We ran CCSD(T)//ωB97X-D3(BJ) on dissociative electron attachment to gas-phase SiF3(O2CH) yielding F⁻ and SiF2(O2CH) (remark: not checked against measurements) and found that its minimum energy thermochemically required for the reaction at 0 K is 3.51 eV.